Computed values

Compound & Space group & Theory & Remark & K$_0$ [GPa] \\
\hline
Mg4Se2IBr3 & Cm & r2SCAN+D3(BJ) & - & 27 \\
Ta$_4$NbV$_2$ & P2$_1$/m & PET-OMat-S (machine-learned potential) & - & 177 \\
CsKIn$_2$F$_6$ & R3 & SevenNet-l3i5 (machine-learned potential) & - & 29 \\
Mo2N3 & Cm & MACE-MPA-0 (machine-learned potential) & - & 184 \\
Ti$_2$NiPtAl$_{10}$ & I4/mmm & EAM (force field) & doubtful: it relaxed to a cell whose proportions differ from the given one's by over 8% & 69 \\
HfTi4S4Se6 & P3m1 & HSE06+D3(BJ) & - & 47 \\
Zr$_2$Ti$_2$Fe$_2$As$_3$ & Amm2 & PBEsol & - & 178 \\
Ti$_3$FeAl$_3$Si$_2$ & P$\bar{6}$2m & MACE-MPA-0 (machine-learned potential) & - & 140 \\
Cd$_3$ZnHgSeTe$_4$ & Pm & Stillinger-Weber (force field) & - & 46 \\
RhPtNi2 & I-4m2 & MACE-MPA-0 (machine-learned potential) & - & 228 \\
GeSb$_3$ & R$\bar{3}$m & PET-OMat-S (machine-learned potential) & - & 36 \\
TaMoAs4 & P2/m & MACE-MPA-0 (machine-learned potential) & - & 150 \\